Calculated properties

Task: estimate the r2SCAN result for Ca2YPd2 (space group P4/mbm).
Answer: ρλ product along the least favorable axis 25.3 ×10⁻¹⁶ Ω m²

Task: estimate the r2SCAN result for Gd₂(C₂O₄)(HPO₃)₂·4H₂O (space group P1̄, No. 2).
Answer: EFG tensor eigenvalue Vzz for P 2.41 ×10²¹ V/m² and asymmetry parameter of the electric field gradient at P 0.84

Q: What does r²SCAN shifted to the HSE06 gap give for Li₂TaNbRu₂Ge₂ (space group P4̄m2, No. 115)?
A: The n(0) is 4.39, the ε∞ is 19.3, the refractive index at 589 nm is 6.47, the Δn (long-wavelength limit) is 0.002, the birefringence at 589 nm is 0.010 and the lowest photon energy with direct absorption coefficient α_dir ≥ 1 μm⁻¹ is 2.05 eV.

Task: estimate the r2SCAN result for AgGa₄Al₃ (space group C2/m, No. 12) (remark: metallic, and in good metals electrons carry most of the heat).
Answer: bulk/shear modulus ratio 3.71, longitudinal sound velocity 3.69 km/s, sound velocity vT (shear mode) 1.64 km/s, Debye sound velocity vD 1.85 km/s, Debye temp. 214 K and κ_min 0.58 W/(m·K)